DFT results

MoReS2Se2 [P-6m2], -1% biaxial strain in the (0001) plane / r²SCAN+D3(BJ) / strain along the (0001) plane normal 0.803 %
NbW2MoSi8 [Cmmm, #65], biaxially strained by +3% in the (100) plane, cell otherwise fixed / DFT (r2SCAN) (remark: doubtful: the average over energy may be far from the value at the Fermi level itself, and can even change the other way) / near-Fermi-level density of states (DOS, window half-width ≈ 0.4 eV) 0.237 states/eV per atom
RuCo11 [Pmm2, #25], biaxially strained by -3% in the (001) plane, cell otherwise fixed / DFT-PBE (remark: doubtful) / strain energy 33.21 meV/atom
boron subphosphide (B6P) [R-3m, #166] / PET-MAD-S 1.6+D3(BJ) (machine-learned potential) / atomic volume 8.6 Å^3/atom
PdNi3Si4 [Pm, #6], uniaxial strain ∥ [001]: -1.2% / SevenNet-l3i5 (machine-learned potential) / strain energy 0.502 meV/atom / uniaxial stress σ (positive in tension) -1.010 GPa
iron selenide (FeSe), two-dimensional (2D) nanosheet / DFT-PBE (remark: doubtful) / near-Fermi-level density of states (DOS, window half-width ≈ 0.2 eV) 0.718 states/eV per atom
titanium dioxide (TiO2) [P3_121, #152], biaxially strained by +2% in the (0001) plane / Buckingham (force field) / strain energy 1.915 meV/atom / mean biaxial stress (tension positive) 0.726 GPa
CrVO2S2 [Cmmm, #65] / DFT (LDA) (remark: doubtful: it includes the strain energy of another functional's geometry) / E_f -1.63 eV/atom